First-principles data

Calculations on a Ga atom (bonded to 4 O; to 5 O without the defect; 2.77 Å from the defect) at interstitial H (charge -1; as H on metal; nearest metals In at 1.8 Å, In at 2.0 Å, Ga at 2.8 Å, Ga at 2.8 Å and In at 3.2 Å) in amorphous In-Ga oxide (In:Ga = 1:5) with LAK on r²SCAN geometries (remark: such values missed their lab check; a learned potential made the glass; usually not the lowest form at this charge; includes a lasting rearrangement of the glass) yield a ⁷¹Ga quadrupolar coupling constant C_Q of -20.8 MHz.
Calculations on a Ga atom (bonded to 4 O at 1.81 to 1.86 Å) (the highest in coupling of 3 such) in amorphous Ga-Zn oxide (Ga:Zn = 5:1) (defect-free, quenched sample 8) with r²SCAN with semicore states (remark: such values missed their lab check; a learned potential made the glass) yield a ⁷¹Ga quadrupolar coupling constant C_Q of 12.0 MHz.